Computed values

Formula  Space group  System  Theory  Remark  Result
CsRb2CrF6  P-1  -  r²SCAN+U  -  energy above hull (E_hull) 36 meV/atom; mass density 3.99 g/cc
triclinic AgCu2F8Si  P-1, triclinic  -  HSE06  -  calculated electronic band gap 0.65 eV
Np2H2I3Cl  P3m1  237Np Mössbauer spectrum  r²SCAN+rVV10  -  average Mössbauer isomer shift (IS) referenced to NpAl2 29 mm/s
V4W4Mo3  I4/mmm  -  r2SCAN  -  interband part of Im ε(ω) at a photon energy of 0.5 eV 61; interband part of Im ε(ω) at a photon energy of 0.75 eV 44; interband part of Im ε(ω) at a photon energy of 1 eV 39; interband part of Im ε(ω) at a photon energy of 1.25 eV 37; interband part of Im ε(ω) at a photon energy of 1.5 eV 32; interband part of Im ε(ω) at a photon energy of 2 eV 24
tetragonal AuBaTe2  I-42d, tetragonal  -  r²SCAN+rVV10  metallic, and in good metals electrons carry most of the heat  B/G 5.14; longitudinal sound velocity vL 2.65 km/s; transverse wave speed cT 1.04 km/s; average sound velocity 1.18 km/s; ΘD 110 K; theoretical minimum κL 0.26 W/m-K
tetragonal Ga2Pt9Sn  P4/mmm, tetragonal  -  r2SCAN  -  Pt 5d partial density of states at the Fermi level per eV per Pt atom 0.67; Ga 4s partial density of states at the Fermi level per eV per Ga atom 0.005; Ga 4p partial density of states at the Fermi level per eV per Ga atom 0.010; Sn 5s partial density of states at the Fermi level per eV per Sn atom 0.002; Sn 5p partial density of states at the Fermi level per eV per Sn atom 0.014
Tl2ScPaTe4  P2/m  -  r²SCAN+rVV10  -  g(EF) 0.33 per eV per atom
rhombohedral Au4FrRb3  R-3m, rhombohedral  -  r2SCAN  -  effective mass of holes in the a–b plane 0.23 m0; hole effective mass along the c axis 0.22 m0